DFT results

Ta5Ru6Rh in Immm, dilute Au solute | r2SCAN | heat of solution of Au 0.05 eV | heat of solution of Au at saturation 0.05 eV | change of volume by one atom of Au 3.2 Å³
TaNbW in Fmm2, dilute Au solute | r2SCAN | heat of solution of Au 0.13 eV | heat of solution of Au at saturation 0.98 eV | change of volume by one atom of Au -1.0 Å³
FeCo in Fd-3m, dilute Au solute | r2SCAN | heat of solution of Au 0.98 eV | heat of solution of Au at saturation 0.98 eV | change of volume by one atom of Au 7.3 Å³
D022 titanium trialuminide in I4/mmm, dilute Au solute | r2SCAN | heat of solution of Au -0.12 eV | heat of solution of Au at saturation 0.71 eV | change of volume by one atom of Au 1.8 Å³ | binding energy of Au with a vacancy 0.41 eV
Nb5N6 in P6_3/mcm, dilute Au solute | r2SCAN | heat of solution of Au 4.00 eV | heat of solution of Au at saturation 4.00 eV | change of volume by one atom of Au 8.9 Å³
Ru3Si in P4/mmm, dilute Au solute | r2SCAN | heat of solution of Au 0.80 eV | heat of solution of Au at saturation 0.80 eV | change of volume by one atom of Au 4.0 Å³
YGe2 in Cmmm, dilute Au solute | r2SCAN | heat of solution of Au -1.25 eV | heat of solution of Au at saturation -0.56 eV | change of volume by one atom of Au -1.3 Å³